Computed values

Task: estimate the r2SCAN+rVV10 result for the band of the symmetric Si-O stretch of O bonded to C and Si (mixed with the skeletal bend at Si bonded to C and three O; one mode per cell) at the reacting site after the step O-H* + SiPh(OMe)3 → O-SiPh(OMe)2* + MeOH on α-cristobalite SiO2(101) with 4.9 single silanols per nm² (1.6 nm² cell) (remark: the product may have lower forms).
Answer: d<sub>avg</sub> of the bonds involved in the stretching mode 1.638 angstrom, bond-parallel Cartesian force constant k<sub>∥</sub> between the two bonded atoms 23.8 eV/Å² and proportion of the band due to the named motion 33 %